First-principles data

formula; case; theory; remark; result
the reaction Ti(NH2)Br2* → Ti(NH)Br2* + H* on N/Ti-terminated TiN(100); -; harmonic transition-state theory on RPBE//rev-vdW-DF2; -; "base-10 logarithm of the forward reaction rate constant in s⁻¹ at 200 °C 3.2; base-10 logarithm of the forward reaction rate constant in s⁻¹ at 300 °C 4.8; base-10 logarithm of the forward reaction rate constant in s⁻¹ at 400 °C 6.0; log10 of the backward rate constant in site⁻¹ s⁻¹ at 300 °C and unit coverages 6.2"
SiHN(C(CH₃)(NCH(CH₃)₂))(CH(CH₃)₂)* → SiN(C(CH₃)(NCH(CH₃)₂))(CH(CH₃)₂)* + H* on the Co/Si-terminated CoSi₂(110) surface; -; harmonic transition-state theory on rev-vdW-DF2; "this method missed its lab check on barriers; the saddle has no imaginary mode on a rigid slab; the surface itself rearranges"; "base-10 logarithm of the forward reaction rate constant in s⁻¹ at 200 °C 7.2; base-10 logarithm of the forward reaction rate constant in s⁻¹ at 300 °C 8.4; base-10 logarithm of the forward reaction rate constant in s⁻¹ at 400 °C 9.2; log10 of the backward rate constant in site⁻¹ s⁻¹ at 300 °C and unit coverages 3.0"
reaction Ti(Cp)* → Ti(cyclo[CCHCHCHCH])* + H* on Si-terminated TiSi(210) (axes b < c < a); -; harmonic transition-state theory on optB88-vdW//rev-vdW-DF2; "the same calculation in rev-vdW-DF2 missed its lab check on barriers; the barrier may be too low, as DFT didn't follow the whole path"; "base-10 logarithm of the forward reaction rate constant in s⁻¹ at 200 °C 2.7; base-10 logarithm of the forward reaction rate constant in s⁻¹ at 300 °C 4.4; base-10 logarithm of the forward reaction rate constant in s⁻¹ at 400 °C 5.6; log10 of the backward rate constant in site⁻¹ s⁻¹ at 300 °C and unit coverages 6.6"
reaction HCOOH* → HCO* + OH* on Mo(110) precovered with 1.7 PhEt per nm²; 1.75 nm² cell, PhEt: ethylbenzene; harmonic transition-state theory on RPBE//rev-vdW-DF2; the search may have missed a lower arrangement of the layer; "base-10 logarithm of the forward reaction rate constant in s⁻¹ at 200 °C 10.5; base-10 logarithm of the forward reaction rate constant in s⁻¹ at 300 °C 11.0; base-10 logarithm of the forward reaction rate constant in s⁻¹ at 400 °C 11.4; log10 of the backward rate constant in site⁻¹ s⁻¹ at 300 °C and unit coverages -1.0"
the reaction RuHOF3* → RuOF3* + H* on Ru(0001); -; harmonic transition-state theory on r2SCAN+rVV10//rev-vdW-DF2; "the same calculation in rev-vdW-DF2 missed its lab check on barriers; further bonds break past the saddle"; "base-10 logarithm of the forward reaction rate constant in s⁻¹ at 200 °C 8.8; base-10 logarithm of the forward reaction rate constant in s⁻¹ at 300 °C 9.7; base-10 logarithm of the forward reaction rate constant in s⁻¹ at 400 °C 10.3; log10 of the backward rate constant in site⁻¹ s⁻¹ at 300 °C and unit coverages 4.8"
decomposition of chemisorbed or physisorbed CHCHN to surface-bound CCHN and H on Al/Ni-terminated NiAl(110); -; harmonic transition-state theory on RPBE//rev-vdW-DF2; -; "base-10 logarithm of the forward reaction rate constant in s⁻¹ at 200 °C 2.6; base-10 logarithm of the forward reaction rate constant in s⁻¹ at 300 °C 4.4; base-10 logarithm of the forward reaction rate constant in s⁻¹ at 400 °C 5.8; log10 of the backward rate constant in site⁻¹ s⁻¹ at 300 °C and unit coverages 8.6"
surface decomposition of CH₃CH* to CH₃C* + H* on the Al termination of RuAl(100); -; harmonic transition-state theory on RPBE//rev-vdW-DF2; -; "base-10 logarithm of the forward reaction rate constant in s⁻¹ at 200 °C -3.9; base-10 logarithm of the forward reaction rate constant in s⁻¹ at 300 °C -0.9; base-10 logarithm of the forward reaction rate constant in s⁻¹ at 400 °C 1.1; log10 of the backward rate constant in site⁻¹ s⁻¹ at 300 °C and unit coverages 5.6"
Langmuir–Hinshelwood reaction O* + H₂O* → 2 OH* on Ni(111); -; harmonic transition-state theory on RPBE//rev-vdW-DF2; a lower minimum lies just before the saddle; "log10(k_f/s⁻¹) at 200 °C, per site at unit coverages 7.6; log10(k_f/s⁻¹) at 300 °C, per site at unit coverages 8.3; log10(k_f/s⁻¹) at 400 °C, per site at unit coverages 8.8"
CNH* → NH* + C* on Si-terminated TaSi₂(10-12); -; harmonic transition-state theory on rev-vdW-DF2; "this method missed its lab check on barriers; the barrier may be far too high, as the path may not begin at the reactant's lowest pose"; "base-10 logarithm of the forward reaction rate constant in s⁻¹ at 200 °C 1.9; base-10 logarithm of the forward reaction rate constant in s⁻¹ at 300 °C 3.9; base-10 logarithm of the forward reaction rate constant in s⁻¹ at 400 °C 5.4"
reaction Ti(N(CH3)2)2* → Ti(CH3NCH2)(N(CH3)2)* + H* on Al-terminated γ-TiAl(110); -; harmonic transition-state theory on r2SCAN+rVV10//rev-vdW-DF2; "the same calculation in rev-vdW-DF2 missed its lab check on barriers; the energy of spin polarization is rev-vdW-DF2's; the barrier may be too low, as DFT didn't follow the whole path; the slab's lower magnetic state isn't used"; "base-10 logarithm of the forward reaction rate constant in s⁻¹ at 200 °C 7.9; base-10 logarithm of the forward reaction rate constant in s⁻¹ at 300 °C 8.8; base-10 logarithm of the forward reaction rate constant in s⁻¹ at 400 °C 9.4"
the reaction AlBrI3* → AlI3* + Br* on Al-terminated Al3Ti(110); -; harmonic transition-state theory on r2SCAN+rVV10//rev-vdW-DF2; the same calculation in rev-vdW-DF2 missed its lab check on barriers; "base-10 logarithm of the forward reaction rate constant in s⁻¹ at 200 °C 2.5; base-10 logarithm of the forward reaction rate constant in s⁻¹ at 300 °C 4.3; base-10 logarithm of the forward reaction rate constant in s⁻¹ at 400 °C 5.5; log10 of the backward rate constant in site⁻¹ s⁻¹ at 300 °C and unit coverages -4.5"
the reaction CH3C(CH2)CH3* → CH3C(CH2)CH2* + H* on Al/Sc-terminated Al3Sc(111); -; harmonic transition-state theory on r2SCAN+rVV10//rev-vdW-DF2; the same calculation in rev-vdW-DF2 missed its lab check on barriers; "base-10 logarithm of the forward reaction rate constant in s⁻¹ at 200 °C 7.8; base-10 logarithm of the forward reaction rate constant in s⁻¹ at 300 °C 8.4; base-10 logarithm of the forward reaction rate constant in s⁻¹ at 400 °C 8.9; log10 of the backward rate constant in site⁻¹ s⁻¹ at 300 °C and unit coverages 6.5; base-10 logarithm of the reactive sticking coefficient at 300 °C -2.0"